First-principles data

formula, symmetry, theory, remark, result
Cu2GeCl6, #148, r2SCAN, doubtful: it includes the strain energy of another functional's geometry, E_f -0.77 eV atom⁻¹
CuNCO, #11, mBJ, -, calculated energy band gap 3.31 eV